According to r2SCAN, interstitial C at an asymmetric Σ75 (3 -4 0)/(2 -11 10) GB in fcc Ir, 52.2° (site ranked 113 of 160 from the most stable by a learned potential, 0.9 solute atoms per nm²) has a nearest-neighbour C–Ir spacing (minimum) of 1.90 angstrom, a Bader charge on the carbon solute of -0.46 e and a volume of the C solute's Voronoi cell of 10.1 Å3.